Computed values

MgZr2Rh (P4mm) / r2SCAN meta-GGA / E_form -0.44 eV/atom
Sc6PtCu5 (Cmmm), neutral Pt_{Cu} defect (site 1 of 3), 36-atom cell, from the pure elements / PET-OMat-S (machine-learned potential) / E_f -2.05 eV
Ga4As3Sb (I-42m), neutral Ga vacancy, 40-atom cell, from the pure elements / DFT (PBEsol) / E_f 2.66 eV
Ga5Al3N5P3 (P3m1), In_{Ga} defect (site 4 of 5), 1 in 15 / DFT-LDA / mean density of states in a window of roughly ±0.4 eV centred on EF 0.077 states/eV per atom
UOSe (P4/nmm), (100) surface, 7.6 Å film / DFT (PBEsol) (remark: doubtful) / E_vac − EF 4.08 eV
Zr3AlN2 (P63/mmc), Hf substituting for Zr (6-fold site), 1 in 24 / r²SCAN+SOC / mean density of states in a window of roughly ±0.4 eV centred on EF 0.410 states/eV per atom
V6IrAu (Pm-3) / MS0 / mean density of states in a window of roughly ±0.4 eV centred on EF 0.983 states/eV per atom
Ag7Sn3 (C2/m) / r2SCAN meta-GGA / average distance from Sn to its 12 nearest neighbors 3.031 Å